Computed values

Calculations on orthorhombic SnZrSe3 (space group Pnma, no. 62) with r²SCAN+rVV10 yield a bulk-to-shear modulus ratio of 1.65, a longitudinal wave velocity of 3.06 km/s, a S-wave velocity VS of 1.77 km/s, a Debye velocity of 1.96 km/s, a Debye temperature (ΘD) of 194 K and a κL,min of 0.41 W m⁻¹ K⁻¹.
With r2SCAN meta-GGA, we obtain for hexagonal Al2Cs3F9 (space group P63/mmc, no. 194) a bulk-to-shear modulus ratio of 2.15, a longitudinal wave velocity of 3.18 km/s, a S-wave velocity VS of 1.70 km/s, a Debye velocity of 1.90 km/s, a Debye temperature (ΘD) of 218 K and a κL,min of 0.54 W m⁻¹ K⁻¹.
Calculations on hexagonal Mo3Ca2As3 (space group P-6m2, no. 187) with r2SCAN meta-GGA (remark: metallic, and in good metals electrons carry most of the heat) yield a bulk-to-shear modulus ratio of 2.22, a longitudinal wave velocity of 4.64 km/s, a S-wave velocity VS of 2.46 km/s, a Debye velocity of 2.75 km/s, a Debye temperature (ΘD) of 297 K and a κL,min of 0.70 W m⁻¹ K⁻¹.
Calculations on tetragonal AlFeCoO4 (space group P4122, no. 91) with r²SCAN+U yield a bulk-to-shear modulus ratio of 2.30, a longitudinal wave velocity of 8.02 km/s, a S-wave velocity VS of 4.21 km/s, a Debye velocity of 4.71 km/s, a Debye temperature (ΘD) of 647 K and a κL,min of 2.0 W m⁻¹ K⁻¹.
With r2SCAN meta-GGA, we obtain for rhombohedral Mo3Nb3Si2 (space group R32, no. 155) (remark: metallic, and in good metals electrons carry most of the heat) a bulk-to-shear modulus ratio of 1.83, a longitudinal wave velocity of 6.86 km/s, a S-wave velocity VS of 3.86 km/s, a Debye velocity of 4.29 km/s, a Debye temperature (ΘD) of 512 K and a κL,min of 1.3 W m⁻¹ K⁻¹.
With r²SCAN+rVV10, we obtain for orthorhombic Ba3PN (space group Pmc21, no. 26) a bulk-to-shear modulus ratio of 2.77, a longitudinal wave velocity of 3.05 km/s, a S-wave velocity VS of 1.50 km/s, a Debye velocity of 1.69 km/s, a Debye temperature (ΘD) of 160 K and a κL,min of 0.34 W m⁻¹ K⁻¹.
With r2SCAN meta-GGA, we obtain for HfCu6Al6 (space group Immm) (remark: metallic, and in good metals electrons carry most of the heat) a bulk-to-shear modulus ratio of 1.59, a longitudinal wave velocity of 6.15 km/s, a S-wave velocity VS of 3.60 km/s, a Debye velocity of 3.99 km/s, a Debye temperature (ΘD) of 496 K and a κL,min of 1.3 W m⁻¹ K⁻¹.
With r²SCAN+rVV10, we obtain for monoclinic C12H8MnN4S2 (space group C2/c, no. 15) a bulk-to-shear modulus ratio of 2.00, a longitudinal wave velocity of 3.60 km/s, a S-wave velocity VS of 1.97 km/s, a Debye velocity of 2.20 km/s, a Debye temperature (ΘD) of 289 K and a κL,min of 0.82 W m⁻¹ K⁻¹.